First-principles data

1. Al$_{4}$CO$_{4}$ [Cmc2$_{1}$, orthorhombic], -2% [010] uniaxial strain: r2SCAN+D3(BJ)-ATM static dielectric constant 5.9
2. ZnHfF6 [R-3], on the lattice of ZnTiF6: r2SCAN+D3(BJ) static dielectric constant 8.3
3. rhombohedral AlBiO$_{3}$, shear strain of +4.5% between the [1-100] and [11-20] directions: r²SCAN static dielectric constant 48.0 [experimental value: unstrained AlBiO3 (rhombohedral, R3c): static permittivity 94.2 (ceramic, 298 K)]
4. F$_{4}$LiMgTl [I4mm, tetragonal]: PBEsol static dielectric constant 17.7
5. KAlSbH [R3m], -1% biaxial strain in the (0001) plane: PBEsol static dielectric constant 10.0
6. F$_{5}$K$_{2}$P [I4mm, tetragonal]: PBEsol static dielectric constant 8.0
7. LiO$_{4}$SbZn [I-4, tetragonal]: PBEsol static dielectric constant 7.0
8. In2H2O2SeS [Pm]: r²SCAN static dielectric constant 9.3